DFT results

[PBE+D3(BJ)] trigonal NbWS2Se2 in P3m1, Bi substitutional on Se (next to 3 Nb), 25% Bi: lattice constant a = 3.265 Å, lattice constant c = 12.85 Å, mean distance from the doped site to its 3 nearest neighbours = 3.081 Å, change in volume per atom = 2.602 %
[r2SCAN] Sn3Ge2SiN8 in Pm, S substituting for N (site 1 of 8), 6.25% S: lattice constant a = 8.677 Å, lattice constant b = 3.184 Å, lattice constant c = 8.422 Å, mean distance from the doped site to its 3 nearest neighbours = 2.316 Å, change in volume per atom = 4.450 %
[r2SCAN] monoclinic ordered Si2.5Ge0.5N4 in Pm: lattice constant a = 7.659 Å, lattice constant b = 2.933 Å, lattice constant c = 7.684 Å
[PBE+D3(BJ)] trigonal Sn2TiZrS8 in P3m1, P substitutional on S (site 8 of 8), 12.5% P: lattice constant a = 3.598 Å, lattice constant c = 22.45 Å, mean distance from the doped site to its 3 nearest neighbours = 2.488 Å, change in volume per atom = -1.101 %
[PBEsol] GaAl3N4 in P-42m, Pb substituting for Ga, under -3% of biaxial strain in the (001) plane, 1 in 4: lattice constant a = 4.275 Å, lattice constant c = 4.650 Å, mean distance from the doped site to its 4 nearest neighbours = 2.219 Å, change in volume per atom = 2.346 %
[PBE] B27-TiB, P substitutional on B, 1 in 16: lattice constant a = 6.152 Å, lattice constant b = 3.071 Å, lattice constant c = 4.586 Å, mean distance from the doped site to its 2 nearest neighbours = 2.002 Å, change in volume per atom = 1.630 %
[PBE+D3(BJ)] triclinic ordered HfS0.25Se1.75 in P1, Te substitutional on Se (site 5 of 7), 1 in 14: lattice constant a = 3.718 Å, lattice constant b = 6.439 Å, lattice constant c = 12.76 Å, mean distance from the doped site to its 3 nearest neighbours = 2.876 Å, change in volume per atom = 1.622 %
[PBE] t-Te: lattice constant a = 4.518 Å, lattice constant c = 5.953 Å [lab value: a = 4.457, c = 5.927 Å (hexagonal)]